DFT results

Within r²SCAN+rVV10, the etch step (*O)3SiF + CH3F(g) → (*O)2SiF2 + *OCH3 (CH3F breaking the Si-O back bond) on α-cristobalite SiO₂(101) slab terminated with F at an areal density of 4.9 nm⁻² (simulation cell of 1.63 nm²) is found to have a vacuum-aligned HOMO level of the starting slab of -9.39 eV, a vacuum-referenced lowest unoccupied eigenvalue of the slab prior to the step of -2.33 eV and an out-of-plane dipole change per cell at the transition state (relative to the surface before reaction, positive outwards) of 0.57 e Å.
Within r²SCAN+rVV10, a (0001)-oriented β-Si₃N₄ surface functionalized with chlorine at 6.0 atoms/nm² and NH at 6.0 groups/nm² (A = 1.50 nm² per cell) (remark: one edge is a state of the slab's back) is found to have a top of the occupied states of the slab on the absolute (vacuum) energy scale of -6.46 eV and a LUMO energy of the slab relative to the vacuum level of -1.82 eV.
The etch step (*Si)SiH2(OH) + H2O(g) → *SiH + SiH2(OH)2(g) (H2O breaking the last Si-Si back bond) on slab of Si(111) whose top-layer atoms are each capped with one H (simulation cell of 1.15 nm²) was studied in r²SCAN+rVV10 (remark: its k-points omit Γ, so the gap may be too wide), where its vacuum-aligned HOMO level of the starting slab equals -5.25 eV, its vacuum-referenced lowest unoccupied eigenvalue of the slab prior to the step equals -3.82 eV and its vacuum-referenced energy of the slab's highest occupied state after reaction and desorption of any volatile product equals -5.05 eV.
Within r²SCAN+rVV10, the etch step (*Si)GeH3 + *Si-H → *Si + *Si + GeH4(g) (GeH4 leaving, with a neighbour's H; once the site has reacted with 2 H2) on Si0.5Ge0.5(100)-(2×1), with one H on each dimer atom (at the Ge that starts bonded to H at 1.53, H at 1.53, H at 1.54 and Si at 2.39 Å, whose 2.39 Å bond breaks, 1.22 nm² cell) (remark: its k-points omit Γ, so the gap may be too wide; one random arrangement of the alloy) is found to have a vacuum-aligned HOMO level of the starting slab of -5.09 eV and a vacuum-referenced lowest unoccupied eigenvalue of the slab prior to the step of -3.30 eV.
Within HSE06//r²SCAN+rVV10, the aminated m-HfO₂(001) surface with 3.8 bridging NH₂ and 3.8 bridging OH groups per nm², following uptake of 7.6 HF molecules per nm² (surface area of 1.05 nm² per cell) (remark: a rebuilt layer, which a real surface needn't reach; the starting surface has a lower form) is found to have an energy of the slab's highest occupied electronic state, with the vacuum level at zero of -5.68 eV and a CBM of the slab vs. vacuum of -0.53 eV.